- MgZnO2 (Pmc21) with Ge on 6.25% of the Zn sites (1.3×10²¹ cm⁻³), ordered alloy, periodic array of neutral dopants, at the undoped r2SCAN lattice, site symmetry m, no spin-orbit coupling: LAK on r2SCAN geometries (remark: not checked against measurements; another form is close in energy, and other methods may prefer it) VBM energy of the doped crystal relative to the pristine VBM, after alignment at the host cores 0.003 eV, remaining spectral weight at the top of the valence band 80 %, Ge character of the VBM 0.0 %
- Ge-substituted InSb (F-43m, 6.25% Ge occupancy on the Sb site, 9.0×10²⁰ cm⁻³), periodic array of neutral dopants, at the undoped r2SCAN+rVV10 lattice, no spin-orbit coupling: LAK on r2SCAN geometries (remark: not checked against measurements) VBM energy of the doped crystal relative to the pristine VBM, after alignment at the host cores 0.103 eV, remaining spectral weight at the top of the valence band 99 %, Ge character of the VBM 4.7 %, doping-induced conduction band edge shift (aligned at the host cores) 0.036 eV, unfolded spectral weight of the conduction band minimum 100 %, Ge share of the CB edge 3.1 %